Simulation summary

indium gallium oxide (amorphous, 1 In per 5 Ga), Ga atom (bonded to 4 O at 1.81 to 1.88 Å), quenched sample no. 7, free of defects; r²SCAN (remark: such values missed their lab check; a learned potential made the glass; the sign means little, as η is near 1); NQCC C_Q for Ga-71: -16.9 MHz; EFG asymmetry parameter η: 0.98
Si(110), with one H on each top Si atom, etch step (*Si)Si(OH)3 + H2O(g) + NH3(g) → *SiH + NH3(g) + Si(OH)4(g) (H2O breaking the last Si-Si back bond, with NH3 as the proton's relay; once the site has reacted with 2 H2O), 1.25 nm² cell; rev-vdW-DF2//r2SCAN+rVV10 (remark: not checked against measurements; may include the relief of strain in an etched pit); reaction energy from separated reactants to separated products: -2.32 eV; energy of reaction from infinitely separated reactants to surface-bound products prior to desorption: -3.11 eV; product desorption energy (total for both gas molecules): 0.79 eV
non-crystalline In–Ga–Zn oxide with [In]:[Ga]:[Zn] = 1:3:6, O atom (neighbours Ga at 1.90 Å (which has 4 O), Zn at 2.02 Å (4 O), In at 2.10 Å (5 O), Zn at 2.41 Å (5 O); 2.47 Å from the defect) at an O vacancy (charge 0; the missing O was bonded to 1 In, 1 Ga and 2 Zn; nearest metals Zn at 1.6 Å, Zn at 1.7 Å, In at 2.2 Å, Ga at 2.4 Å and Zn at 2.8 Å); r2SCAN with a full core hole (remark: such values missed their lab check; a learned potential made the glass); O K-edge onset energy relative to that of the same atom in the defect-free cell: -0.25 eV; centre-of-gravity shift of the O K-edge absorption spectrum with respect to the same atom in the defect-free cell: -0.15 eV
CH2CCHN adsorbed on Al/Cu-terminated θ-CuAl2(101); rev-vdW-DF2 (remark: the surface itself rearranges); net QTAIM charge on the adsorbate: -2.48 e; ΔΦ upon adsorption (1 adsorbate per 1.41 nm²): -0.23 eV; highest harmonic vibrational frequency of the adsorbate: 3092 cm⁻¹
adsorbed C atom on N-precovered Ir(111), N precoverage 5.8 × 10¹⁴ cm⁻², in-plane cell area 1.03 nm²; rev-vdW-DF2; net QTAIM charge on the adsorbate: -0.40 e; adsorbate-induced work function change: 0.09 eV; highest harmonic vibrational frequency of the adsorbate: 627 cm⁻¹
free-standing HfO2 slab (parent phase: monoclinic P21/c, orientation: (-101), cation layers: 8), NH3 adsorbed on both faces, 3 per 35 Å² on each; r2SCAN on r2SCAN+rVV10 geometries (remark: not checked against measurements); specific surface energy (mean of both faces, relative to the crystal and free NH3 at 0 K): 0.28 J m-2; ΔE vs. bulk m-phase (P21/c) and free NH3 at 0 K: 76.3 meV per cation
otherwise clean InP(001)-2×4 with mixed dimers, reaction H2(g) + Cl* → H* + HCl(g) (exchange with a surface group; the molecule's H atom bonds to the surface group's Cl atom, and the rest of the molecule stays on the surface) at a surface In atom, a neighbouring P bears H, 2.77 nm² cell; transition-state theory on r2SCAN+rVV10 (remark: not checked against measurements); log10 of the reaction rate per free site in s⁻¹ from the gas at 1 Torr and 400 °C: -5.9; log10 of the reaction rate per free site in s⁻¹ from the gas at 1 Torr and 550 °C: -4.1; log10 of the reaction rate per free site in s⁻¹ from the gas at 1 Torr and 700 °C: -2.8
monoclinic gallia, Li-for-Ga substitution neighboring a N-for-O substitution, charge +2, spin 1/2, on the Ga site with 4 O at a mean 1.84 Å and the O site with 3 Ga at a mean 1.87 Å, about C1 symmetry, nucleus: Ga with 3 O at 1.80 to 1.86 Å and 1 N at 2.06 Å, 2.06 Å from the atom with the most spin; r2SCAN on HSE06 geometries (remark: the isotropic part lacks core polarization; in a test radical the isotropic part was over 25% off the all-electron value); ⁶⁹Ga isotropic hyperfine coupling: -4.52 MHz; ⁶⁹Ga anisotropic hyperfine parameter b (A∥ = a + 2b): 7.63 MHz
reaction CHNH2* → CHNH* + H* on Al-terminated D023-ZrAl3(110); harmonic transition-state theory on RPBE//rev-vdW-DF2; log10 of the forward rate coefficient in s⁻¹ at 200 °C: 2.8; log10 of the forward rate coefficient in s⁻¹ at 300 °C: 4.6; log10 of the forward rate coefficient in s⁻¹ at 400 °C: 5.8; base-10 logarithm of the per-site reverse rate constant in s⁻¹ at 300 °C and unit coverages: -0.2
cubic boron nitride, Si-for-B substitution neighboring a B-site vacancy, charge 0, spin 1, about Cs symmetry, nucleus: B with 4 N at 1.50 to 1.58 Å, 3.09 Å from the atom with the most spin, mean of 2 alike; DD-PBE0 on HSE06 geometries; isotropic hyperfine parameter a for ¹¹B: -7.27 MHz; b(¹¹B) (A∥ = a + 2b): 0.99 MHz; ¹¹B quadrupolar coupling constant CQ: -0.58 MHz; integrated spin magnetization in the atom's Voronoi volume: -0.007 electrons
amorphous InGaZnO4 with a surface OH density of 6.9 nm⁻², Hf atom (in C4H12HfN2; bonded to 2 N, and to 3 O of the surface) of the adsorbed product of the step O-H* + O-Hf(NMe2)3* → (O)2Hf(NMe2)2* + HNMe2 (earlier: Hf(NMe2)4 binds at O-H and loses NMe2 as HNMe2), 0.86 nm⁻² coverage; PBEsol ΔSCF on r2SCAN+rVV10 geometries (remark: not checked against measurements; one small patch, and a learned potential made the glass; the surface is metastable, as it has a lower form; the product may have lower forms; less sure for a transition metal in a compound); Hf 4f7/2 BE shift vs. Hf coordinated by 4 N in a free TDMAH molecule: -0.16 eV
aqueous half-reaction [Ce(C2O4)(H2O)6]²⁺ + H2O + e⁻ ⇌ [Ce(C2O4)(H2O)7]⁺, ligand, in any protonation state: oxalate; r2SCAN-D4/SMD//B3LYP-D4 with no outer waters and a literature proton hydration energy (remark: the same calculation in ωB97M-V/SMD missed its lab check; the method's mean absolute error on like measurements is 0.26 V; Ce's f orbital was held fixed, which can move it by several kJ/mol); standard potential E° vs. SHE: 0.99 V
aqueous conversion of [Mo(C4H4O6)(H2O)3]⁺ (octahedral, quartet, ligand bound by 1 alcohol OH and 2 carboxyl O, protonated at alcohol O and coordinated alcohol O) to [Mo(C4H4O6)(H2O)4]⁺ (octahedral, quartet, ligand bound by 1 alcohol O and 1 carboxyl O, protonated at alcohol O and carboxyl O), balanced by liquid water; ligand, in any protonation state: L-tartrate; ωB97M-V/SMD//B3LYP-D4 with no outer waters (remark: not checked against measurements); standard free energy change ΔG° at 25 °C: 7.5 kJ mol⁻¹
polar orthorhombic (Pca21) ZrO2, (101) film at +3% biaxial strain, uniform polarization reversal with oxygen crossing the cation planes, through Pbcm; GGA-PBEsol (remark: the same calculation in r2SCAN+rVV10 missed its lab check; real films switch at far lower fields); theoretical intrinsic coercivity from the steepest slope of the polarization-reversal path, forward: 16.8 MV/cm; intrinsic Ec from the steepest slope of the path (backward): 16.8 MV/cm
amorphous In2O3, O atom (bonded to 4 In; 2.66 Å from the defect) at an O vacancy (charge 0; the missing O was bonded to 4 In; nearest metals In at 2.0 Å, In at 2.2 Å, In at 2.5 Å, In at 2.5 Å and In at 3.4 Å); LAK on r2SCAN geometries (remark: such values missed their lab check; a learned potential made the glass; it may ionize in a larger cell); ¹⁷O quadrupolar coupling constant C_Q: -1.64 MHz
reactant complex of the gas-phase protolysis Al(CH3CH(CH3)O)(CH3)2 + N2H4 → Al(CH3CH(CH3)O)(NH2NH)(CH3) + CH4, S = 0; r2SCAN-D4//ωB97X-D3(BJ) (remark: not checked against measurements); H − H(separated reactants) at 298 K: -112.5 kJ mol⁻¹